compound; space group; case; theory; mean electron mass [m_e]
α-AgGaO2; R-3m; +2.25% biaxial strain in the (0001) plane, other dimensions held; r²SCAN; 0.33
NiAs-type magnesium telluride; -; +4.5% isotropic strain within the (0001) plane; LDA (VWN); 0.27